DFT results

| compound | space group | system | theory | energy of formation [eV per atom] |
|---|---|---|---|---|
| monoclinic barium rhodium phosphide (BaRh4P4) | No. 12 | NM calculation | r2SCAN+rVV10 | -0.8 |
| monoclinic potassium europium tantalum oxide (K3Eu2TaO6) | No. 12 | - | DFT-PBE | -2.3 |